DFT results

Tm3S4 [C2/m] / r²SCAN / formation enthalpy: -2.32 eV atom⁻¹